Simulation summary

Crystal  Case  Method  Remark  Most-stable-site segregation energy, bulk CuAl2 same-site reference, negative when bound [eV]
θ-CuAl2 (211) twin boundary with Zn replacing Al  1.36 solute atoms per nm²  RPBE  not checked against measurements; may include another fault beside the boundary  -0.19